Computed values

Crystal	Case	Functional	Remark	Intrinsic coercive field from the path's steepest slope (forward) [MV/cm]	Intrinsic coercive field from the path's steepest slope (backward) [MV/cm]
Zn-Ti co-doped wurtzite Al0.67Sc0.33N with 8.33% Zn and 8.33% Ti on the cation sites	fully relaxed, one Al24Sc16Ti4Zn4N48 SQS, uniform switching through the layered hexagonal (P6_3/mmc) structure	DFT (PBEsol)	the same calculation in r2SCAN+rVV10 missed its lab check; real films switch at far lower fields	4.0	3.0
wurtzite AlN with In on 4.17% of the cation sites and Lu on 4.17% of the cation sites	stress-free, one quasi-random Al44In2Lu2N48 cell, uniform polarization reversal through the layered hexagonal structure	r2SCAN meta-GGA	the same calculation in r2SCAN+rVV10 missed its lab check; real films switch at far lower fields	31.6	31.1
ZrO2 (polar orthorhombic, No. 29) doped with Zn and Mo on 3.12% and 3.12% of the cation sites respectively	zero pressure, single Zr30ZnMoO64 SQS realization, uniform (no nucleation or domain walls) switching via Pbcm with through-plane O displacement past the cations	r²SCAN+rVV10	this method missed its lab check; real films switch at far lower fields	13.3	13.1
polar o-HfO2 with 6.25% of the cations replaced by Y and 1.56% of the O sites left vacant as compensation	-2% biaxially strained (111) film, disorder represented by a single Hf30Y2O63 SQS, concerted polarization flip along the tetragonal pathway	r2SCAN meta-GGA	the same calculation in r2SCAN+rVV10 missed its lab check; real films switch at far lower fields	12.0	10.4
ZrO2 (polar orthorhombic, No. 29) doped with Ba and Ta on 6.25% and 12.5% of the cation sites respectively	zero pressure, single Zr26Ta4Ba2O64 SQS realization, uniform (no nucleation or domain walls) switching via Pbcm with through-plane O displacement past the cations	DFT-LDA	the same calculation in r2SCAN+rVV10 missed its lab check; real films switch at far lower fields	14.1	15.7
HfO2 (polar orthorhombic, No. 29) doped with Y and Ta on 6.25% and 6.25% of the cation sites respectively	(001) epitaxial film, biaxial strain of -2%, alloy modelled by one Hf28Y2Ta2O64 SQS, spatially uniform switching where the spacer layers turn polar and the polar layers turn into spacers	r2SCAN meta-GGA	the same calculation in r2SCAN+rVV10 missed its lab check; real films switch at far lower fields	17.4	18.2
Sn-substituted Pca2₁ Hf0.5Zr0.5O2, 6.25% of cation sites	(111) epitaxial film, biaxial strain of +2%, alloy modelled by one Hf15Zr15Sn2O64 SQS, spatially uniform switching where the spacer layers turn polar and the polar layers turn into spacers	DFT (PBEsol)	the same calculation in r2SCAN+rVV10 missed its lab check; another path to the same state is lower; real films switch at far lower fields	12.0	11.9
wurtzite-type Zn0.67Mg0.33O with strontium substituted on 16.7% of the cation sites	fully relaxed, one Zn24Mg16Sr8O48 SQS, uniform switching through the layered hexagonal (P6_3/mmc) structure	DFT-LDA	the same calculation in r2SCAN+rVV10 missed its lab check; real films switch at far lower fields	11.5	12.8
polar o-Hf0.5Zr0.5O2 with 3.12% of the cations replaced by Sr and 1.56% of the O sites left vacant as compensation	Zr16Hf15SrO63 SQS (one configuration), (111) film strained biaxially by -3%, collective polarization reversal, anions crossing the cation planes, Pbcm-mediated	DFT (PBEsol)	the same calculation in r2SCAN+rVV10 missed its lab check; real films switch at far lower fields	15.5	19.5
HfO2 (polar orthorhombic, No. 29) doped with Sc and W on 6.25% and 3.12% of the cation sites respectively	zero stress, one Hf29Sc2WO64 SQS supercell, coherent switching path through the t-phase	DFT (PBEsol)	the same calculation in r2SCAN+rVV10 missed its lab check; real films switch at far lower fields	16.6	16.9
wurtzite AlN co-doped with 12.5% Mg and 12.5% Zr on the cation sublattice, with the dopants restricted to every other basal plane	σ = 0, Al36Mg6Zr6N48 cell, uniform +P → layered hexagonal → −P switching	r2SCAN meta-GGA	the same calculation in r2SCAN+rVV10 missed its lab check; real films switch at far lower fields	24.3	23.8
lanthanum- and cerium-doped Pca2_1 Hf0.5Zr0.5O2 with the two dopants on 6.25% and 3.12% of the cation sites respectively and 1.56% of the O sites vacant for charge compensation	zero pressure, single Zr15Hf14La2CeO63 SQS realization, uniform (no nucleation or domain walls) switching via Pbcm with through-plane O displacement past the cations	DFT (PBEsol)	the same calculation in r2SCAN+rVV10 missed its lab check; real films switch at far lower fields	16.1	16.1
B4 ZnO with 4.17% S occupancy of the anion site	σ = 0, Zn48O46S2 cell, uniform +P → layered hexagonal → −P switching	r2SCAN meta-GGA	the same calculation in r2SCAN+rVV10 missed its lab check; real films switch at far lower fields	21.5	21.6
polar orthorhombic (Pca21) Hf0.25Zr0.75O2 with Ga on 12.5% of the cation sites and compensating vacancies on 3.12% of the O sites	stress-free, one quasi-random Zr21Hf7Ga4O62 cell, uniform polarization reversal with oxygen crossing the cation planes, through Pbcm	r2SCAN meta-GGA	the same calculation in r2SCAN+rVV10 missed its lab check; the polar phase is strongly distorted; includes an atom's hop to another site; real films switch at far lower fields	17.6	13.9
polar orthorhombic (Pca21) Hf0.5Zr0.5O2 with N on 1.56% of the anion sites and F on 1.56% of the anion sites	stress-free, one quasi-random Hf16Zr16O62NF cell, uniform polarization reversal with the polar and spacer layers swapping roles	r²SCAN+rVV10	this method missed its lab check; another path to the same state is lower; real films switch at far lower fields	18.0	14.5
polar orthorhombic (Pca21) HfO2 with Y on 6.25% of the cation sites and Nb on 6.25% of the cation sites	(001) film at 0% biaxial strain, one quasi-random Hf28Y2Nb2O64 cell, uniform polarization reversal with oxygen crossing the cation planes, through Pbcm	r2SCAN meta-GGA	the same calculation in r2SCAN+rVV10 missed its lab check; real films switch at far lower fields	18.3	18.1
wurtzite GaN with Ca on 8.33% of the cation sites and Si on 8.33% of the cation sites	(0001) film at +2% biaxial strain, one quasi-random Ga40Ca4Si4N48 cell, uniform polarization reversal through the layered hexagonal structure	DFT-LDA	the same calculation in r2SCAN+rVV10 missed its lab check; real films switch at far lower fields	35.3	33.7
polar orthorhombic (Pca21) HfO2 with Mg on 6.25% of the cation sites and Ta on 12.5% of the cation sites	stress-free, one quasi-random Hf26Ta4Mg2O64 cell, uniform polarization reversal with oxygen crossing the cation planes, through Pbcm	r²SCAN+rVV10	this method missed its lab check; real films switch at far lower fields	17.2	18.3
polar orthorhombic (Pca21) Hf0.75Zr0.25O2 with Sc on 12.5% of the cation sites and compensating vacancies on 3.12% of the O sites	stress-free, one quasi-random Hf21Zr7Sc4O62 cell, uniform polarization reversal through the tetragonal structure	DFT (PBEsol)	the same calculation in r2SCAN+rVV10 missed its lab check; real films switch at far lower fields	6.0	5.5
Ti-substituted Pca2₁ ZrO2, 12.5% of cation sites	0% biaxially strained (111) film, disorder represented by a single Zr28Ti4O64 SQS, concerted polarization flip along the tetragonal pathway	r²SCAN+rVV10	this method missed its lab check; real films switch at far lower fields	9.3	9.8
polar orthorhombic ZrO2 (space group Pca2₁)	(101) film, -2% biaxial strain, homogeneous switching via Pbcm with O crossing the cation planes	r2SCAN meta-GGA	the same calculation in r2SCAN+rVV10 missed its lab check; real films switch at far lower fields	13.0	13.0
wurtzite-type ZnO with calcium substituted on 8.33% of the cation sites	(0001) film, +1% biaxial strain, Zn44Ca4O48 SQS cell, homogeneous polarization switching via the h-BN-like structure	DFT-LDA	the same calculation in r2SCAN+rVV10 missed its lab check; real films switch at far lower fields	23.1	23.1
polar o-ZrO2 with 3.12% of the cations replaced by Be and 1.56% of the O sites left vacant as compensation	-2% biaxially strained (001) film, disorder represented by a single Zr31BeO63 SQS, concerted polarization flip along the tetragonal pathway	r2SCAN meta-GGA	the same calculation in r2SCAN+rVV10 missed its lab check; real films switch at far lower fields	7.3	11.6
V- and N-doped o-ZrO2 (Pca2₁), V on 3.12% of cation sites and N on 1.56% of anion sites	zero stress, one Zr31VO63N SQS supercell, coherent switching path through the t-phase	r2SCAN meta-GGA	the same calculation in r2SCAN+rVV10 missed its lab check; real films switch at far lower fields	8.7	10.4